| formula | symmetry | functional | result |
|---|---|---|---|
| Cs2AuI7 | I4/mmm | r2SCAN+rVV10 | heat of formation -0.77 eV/atom |
| RhBe3 | P63/mmc | PBE | atomic volume 9.4 A^3/atom |